Simulation summary

r2SCAN+rVV10 with HSE06 band edges predicts that P42/mmc PtS(101) on Fm-3m SnTe(100) has a valence band discontinuity ΔEv (positive if higher in the film) of -0.943 eV and a conduction band discontinuity ΔEc (positive if higher in the film) of 0.369 eV.

r2SCAN+rVV10 predicts that L12 HfIr3(100) on top of cubic TiN(100) has a work per unit area to separate the interface into two free surfaces of 3.23 J m⁻², a shortest nearest-neighbor distance across the interface of 2.14 Å and a work function of the film minus that of the substrate of 2.34 eV.

r2SCAN+rVV10 predicts that rhombohedral KNdTe2(10-14) on top of tetragonal LaOBr(001) has a work per unit area to separate the interface into two free surfaces of 0.238 J m⁻², a shortest nearest-neighbor distance across the interface of 3.45 Å and an interface dipole barrier of 0.225 eV.

r2SCAN+rVV10 gives fcc Au(100) on top of tetragonal SnO(001), fit 2 a shortest nearest-neighbor distance across the interface of 2.57 Å and an interface dipole barrier of 1.29 eV.

r2SCAN+rVV10 predicts that orthorhombic NiSi(111) on top of monoclinic Li3TaO4(001) (remark: this method failed a lab check: work of separation) has a work per unit area to separate the interface into two free surfaces of 1.28 J m⁻².

r2SCAN+rVV10 predicts that Fm-3m MgO(100) on F-43m InP(100) has a work per unit area to separate the interface into two free surfaces of 0.694 J m⁻², a shortest nearest-neighbor distance across the interface of 2.28 Å and an interface dipole barrier of -1.21 eV.

r2SCAN+rVV10 with HSE06 band edges predicts that orthorhombic GeSe(001) deposited on trigonal CaMg2As2(0001) has a valence band discontinuity ΔEv (positive if higher in the film) of 0.0185 eV and a conduction band discontinuity ΔEc (positive if higher in the film) of -0.492 eV.

r2SCAN+rVV10 gives tetragonal W2B(101) on top of cubic TaN(100) a work per unit area to separate the interface into two free surfaces of 3.93 J m⁻², a shortest nearest-neighbor distance across the interface of 2.12 Å and a work function of the film minus that of the substrate of 1.36 eV.

HSE06 gives hexagonal ScAlCO in P6_3mc, no. 186 a calculated bandgap energy of 2.17 eV.

r2SCAN+rVV10 with HSE06 band edges predicts that the orthorhombic Mo2C(010)/monoclinic HfSe3(001) contact (remark: this method failed a lab check: a barrier's change between two metals on one substrate) has an electron barrier height of 0.0296 eV and a hole barrier height of 0.797 eV.

r2SCAN+rVV10 gives fcc Au(111) on top of α-BiTaO4(100), fit 2 (remark: this method failed a lab check: work of separation) a work per unit area to separate the interface into two free surfaces of 0.647 J m⁻².

r2SCAN+rVV10 with HSE06 band edges predicts that the 1T'-MoTe2(001)/orthorhombic Ba2ZnAs2(010) contact (remark: this method failed a lab check: a barrier's change between two metals on one substrate) has an electron barrier height of 0.864 eV and a hole barrier height of 0.253 eV.

r2SCAN+rVV10 with HSE06 band edges predicts that the orthorhombic NiGe(101)/InSe(0001) (P6_3/mmc) contact (remark: this method failed a lab check: a barrier's change between two metals on one substrate) has an electron barrier height of 0.271 eV and a hole barrier height of 0.850 eV.

r2SCAN+rVV10 predicts that Im-3m Ta(100) on Fm-3m ZrC(100) has a work per unit area to separate the interface into two free surfaces of 4.85 J m⁻², a shortest nearest-neighbor distance across the interface of 2.12 Å and a work function of the film minus that of the substrate of -0.118 eV.

r2SCAN+rVV10 gives cubic NiAl(111) on top of zircon-type YVO4(100) (remark: this method failed a lab check: work of separation) a work per unit area to separate the interface into two free surfaces of 1.32 J m⁻².

r2SCAN+rVV10 predicts that Fm-3m Au(111) on C2/c SnNb2O6(100) (remark: this method failed a lab check: work of separation) has a work per unit area to separate the interface into two free surfaces of 0.708 J m⁻².